r2SCAN predicts that a substitutional P impurity at the Se site (PSe) (site 3 of 3) in Pb6 S1 Se5 (C2/m, #12) (10% P doping) has a calculated largest gap near E_F of 0.448 eV and a calculated HOMO-LUMO energy gap ΔE_HL of 0.000 eV.
PBE predicts that Co1 Rh1(10-11) surface (R-3m, #166) (film thickness 9.0 Å) has a magnetization M of 0.99 μB per atom.
HSE06@PBE gives Li1 P5(1 0 0) surface (Pna21, #33) (film thickness 15.7 Å) an electron affinity (EA) of 3.46 eV.
PBEsol predicts that a neutral C-site vacancy (VC) in C1 N1 Nb2 (P-3m1, #164) (+2% biaxial (0001) strain, 36-atom supercell, elemental reference states) has a formation enthalpy of 1.37 eV.
PBEsol predicts that Ga1 Ir1 Li2 (F-43m, #216) has a DOS within ~0.4 eV of E_F of 0.286 states/eV per atom.
PBEsol predicts that Au1 Ga1 Li2(1 1 0) surface (F-43m, #216) (film thickness 6.5 Å) has a surface energy σ of 0.96 J/m2.
PBE predicts that Au3 Na1 (Fm-3m, #225) has a formation enthalpy of -0.14 eV/atom.
r2SCAN gives a neutral O vacancy (site 2 of 2) in SrCaTi2O6 (I-42m) (40-atom cell) (remark: doubtful: the moment doesn't fit the electron count, so bands are partly filled on this k-mesh) a total magnetization of the cell of 1.778 Bohr magnetons and a highest spin magnetic moment among all atomic sites of 0.115 Bohr magnetons.